We ran DFT-PBE on Cu3NbSe3S (R3m) ((11-20) plane strained biaxially by -1%) and found that its average volume per atom is 22.6 Å^3/atom.
When ZrVO4 (Pmc21) is calculated with DFT-r2SCAN, the calculated Eg is 0.00 eV.
When LiCuGa2S4 (Aem2) is calculated with DFT-PBEsol, the average volume per atom is 19.0 Å^3/atom.
We ran DFT-PBE on CuAu-ordered GaAs0.5P0.5 ((001) plane strained biaxially by +2%) and found that its average volume per atom is 22.7 Å^3/atom.
When scandium orthoaluminate (ScAlO3) (R3c) ((0001) plane strained biaxially by +1.5%) is calculated with DFT-PBEsol, the lowest Γ-point phonon frequency excluding acoustic modes (imaginary reported as negative) is 230.4 cm-1, the mean high-frequency relative permittivity is 4.285, the zero-frequency electronic refractive index (directional average) is 2.070 and the ne − no is -0.076.
When NbW3CN3 (P3m1) is calculated with DFT-PBE, the calculated Eg is 0.00 eV.
When unstrained WO3 (P21/c) is measured, the electron mass is 0.9 m_e (298 K, approximate value). When tungstia (WO3) (Cmcm) (-3% strain along the [100] axis, no transverse cell relaxation) is calculated with DFT-PBE, the effective mass of electrons is 0.35 m_e.
When Sc5VN6 (P-3m1) is calculated with DFT-PBE, the average volume per atom is 11.0 Å^3/atom.
When AlB3P4 (P-6m2) is calculated with PBE+D3(BJ), the average volume per atom is 17.5 Å^3/atom.
When BaAg2O2 (P-3m1) is calculated with DFT-PBE, the calculated Eg is 0.00 eV.
When ZrSiC2 (P3m1) is calculated with DFT-PBE, the lowest Γ-point phonon frequency excluding acoustic modes (imaginary reported as negative) is 18.51 cm-1.
When LiNbO3-type manganese metatitanate ((0001) plane strained biaxially by -0.75%) is calculated with DFT-PBEsol, the net spin moment is 0.00 μ_B/atom.
We ran vdW-DF-C09 on CoPt2NiGe4 (Pm) (-1.6% uniaxial strain along [100]) and found that its N(E) within ~0.2 eV of EF is 0.386 states/eV per atom, its strain energy Es is 1.483 meV/atom and its σ (uniaxial, tension positive) is -2.007 GPa.
We ran DFT (LDA) on TaReS4 (P-3m1) (pressurized to 6 GPa) and found that its N(E) within ~0.4 eV of EF is 0.688 states/eV per atom.
We ran PBE+D3(BJ) on an isolated sheet of Sn3MgO4 (biaxial in-plane strain ε = -0.75%) and found that its strain energy Es is 1.277 meV/atom and its mean in-plane 2D stress (positive = tensile) is -0.638 N/m.
When InAl2As3 (C222) (uniaxially strained by +1.6% along [010]) is calculated with DFT-PBEsol, the a is 5.780 Å, the lattice constant b is 17.70 Å, the c is 5.777 Å, the mass per unit volume is 4.424 g/cc, the mean NN distance is 2.495 Å and the distance from aluminum to the closest atom in its first coordination shell is 2.469 Å.
We ran DFT-PBEsol on Li2HOCl (Pnma) ((001) plane strained biaxially by +1.2%) and found that its average volume per atom is 14.6 Å^3/atom.
We ran LAK on ordered Mg0.5Zn0.5Cl2 (P-4m2) (uniaxially strained by -2% along [110]) (remark: doubtful) and found that its hole eff. mass (directional harmonic avg.) is 1.840 m_e.
When CdHg2Se3 (Imm2) is calculated with DFT-PBEsol, the lowest Γ-point phonon frequency excluding acoustic modes (imaginary reported as negative) is 23.76 cm-1.
When Sc2YLuO6 (P3m1) is calculated with DFT-PBE, the calculated Eg is 3.60 eV.
In experiments on unstrained GaAs (cubic, F-43m), the band gap is 1.35 eV. We ran HSE06@PBE on wurtzite gallium monoarsenide (uniaxially strained by +0.75% along [0001]) and found that its calculated minimum direct band gap is 1.036 eV.
When Zr2AlN3 (I4/mmm) is calculated with DFT-PBEsol, the calculated Eg is 0.00 eV.
We ran DFT-r2SCAN on cubic dipotassium hexachlororhenate (remark: not the ground state) and found that its Poisson's ratio from the Hill-averaged bulk and shear moduli is 0.274, its polycrystalline longitudinal elastic wave velocity vl is 3.032 km/s, its transverse sound velocity vt of the polycrystalline aggregate is 1.692 km/s and its Debye temperature (elastic) is 188.0 K.
When Fe3AlH (Pm-3m) (FM ordering) is calculated with DFT-PBE, the N(E) within ~0.4 eV of EF is 0.724 states/eV per atom, the near-EF spin polarization is -63.91 % and the largest atomic spin magnetic moment is 2.063 Bohr magnetons.
We ran optB88-vdW on Mg2HgSe2S (Cmc21) and found that its calculated minimum direct band gap is 1.521 eV.
We ran PBEsol0 on antifluorite dipotassium telluride and found that its calculated minimum direct band gap is 3.524 eV.
We ran MACE-MPA-0 (machine-learned potential) on Ca2ScTaO6 (Amm2) and found that its lowest Γ-point phonon frequency excluding acoustic modes (imaginary reported as negative) is -69.12 cm-1.
We ran RPBE on β-InGaO3 (remark: doubtful: it includes the strain energy of another functional's geometry) and found that its heat of formation is -1.55 eV/atom.
When La2Ag4PbGa (R-3m) (strained +5.4% in shear between [1-100] and [0001]) is calculated with PET-OMat-S (machine-learned potential), the strain energy Es is 0.993 meV/atom and the τ is 0.381 GPa.
When Sn2Ge2SSe3 (Pm) (-1% biaxial strain in the (001) plane) is calculated with DFT-r2SCAN, the calculated Eg is 0.57 eV.
When ordered Hf0.75Ti0.25C (Cmmm) is calculated with DFT (LDA), the average volume per atom is 11.5 Å^3/atom.
When Sr2CdInBi4 (I-4m2) is calculated with DFT-PBE, the N(E) within ~0.2 eV of EF is 0.291 states/eV per atom.